Calculated properties

DFT (LDA) gives InBSb2 in P-4m2 (+1.6% uniaxial strain along [001], other dimensions held) a mean density of states in a window of roughly ±0.2 eV centred on E$_F$ of 0.125 states/eV per atom, an energy relative to the unstrained structure of 2.020 meV per atom and a uniaxial stress (tension positive) of 1.794 GPa.

DFT-PBEsol predicts that Hf2TaTiN2 in Amm2 has a mean density of states in a window of roughly ±0.2 eV centred on E$_F$ of 0.407 states/eV per atom, a free-carrier plasma energy averaged over all directions of 3.896 eV and a product of resistivity and electron mean free path, averaged over directions of 14.76 10⁻¹⁶ Ω m².

DFT (r2SCAN) predicts that hexagonal SrCdSi in P6$_3$/mmc, No. 194 (lattice fixed to that of SrAgSi) has a mean density of states in a window of roughly ±0.2 eV centred on E$_F$ of 0.276 states/eV per atom, a free-carrier plasma energy averaged over all directions of 2.553 eV, an in-plane Drude plasma frequency of 2.971 eV, a free-carrier plasma energy in the c direction of 1.379 eV, a product of resistivity and electron mean free path, averaged over directions of 40.60 10⁻¹⁶ Ω m² and a resistivity–mean free path product in the basal plane of 31.63 10⁻¹⁶ Ω m².

DFT (r2SCAN) gives tetragonal Mg$_2$Rh$_4$ZnSi in P4/mmm, No. 123 a mean density of states in a window of roughly ±0.2 eV centred on E$_F$ of 0.287 states/eV per atom.

r2SCAN+SOC gives trigonal Y$_3$AuZn$_2$ in P$\bar{3}$m1, No. 164 a mean density of states in a window of roughly ±0.2 eV centred on E$_F$ of 0.609 states/eV per atom.

DFT-PBEsol gives cubic Ni$_7$Zn in Fm$\bar{3}$m, No. 225 a mean density of states in a window of roughly ±0.2 eV centred on E$_F$ of 1.239 states/eV per atom, a spin polarization near E$_F$ of -63.90 %, a Hill shear modulus of 98.64 GPa, a Hill-averaged Young's modulus of 257.1 GPa, an elastic modulus C$_{11}$ of 293.8 GPa and an elastic modulus C$_{12}$ of 179.4 GPa.

HISS predicts that tetragonal CoAuSn$_4$ in P4/mmm, No. 123 has a mean density of states in a window of roughly ±0.2 eV centred on E$_F$ of 0.377 states/eV per atom.

rSCAN gives MgIrGa in I4mm (+2% biaxial strain in the (001) plane) a mean density of states in a window of roughly ±0.2 eV centred on E$_F$ of 0.443 states/eV per atom and an average electron speed at the Fermi level of 3.538 10⁵ m/s.